MnNa2P2O7(001) surface (space group P-1, No. 2), outermost layer NaO, subsurface P, from the bulk band edges
functional: HSE06
VBM depth below vacuum: 5.1 eV

YAG (Al5Y3O12), (110)-oriented surface, outermost layer a half layer of Al, subsurface O, from the bulk band edges
functional: r2SCAN
VBM depth below vacuum: 7.1 eV

α-Al2O3 (space group R-3c, No. 167), complex formed by a zirconium-on-aluminum substitution and a zinc-on-aluminum substitution
functional: r2SCAN
metastable (2-/1-) level relative to the valence band maximum: 7.12 eV

monoclinic ZrO2 (space group P21/c, No. 14), complex formed by a strontium-on-zirconium substitution and a niobium-on-zirconium substitution
functional: r2SCAN
remark: the host may rearrange around Nb_Zr–Sr_Zr(+1)
metastable (0/1+) level relative to the valence band maximum: 0.42 eV